Simulation summary

| Formula | Space group | Functional | Crystal density [g/cm^3] | Signed distance to the hull of all other phases (positive above) [meV atom⁻¹] | Atomisation energy per atom [eV per atom] | Density of states at the Fermi level [per eV per atom] |
|---|---|---|---|---|---|---|
| Pt3IrMn4 | I4/mmm | DFT (PBE) | 14.45 | 26 | 5.35 | 0.46 |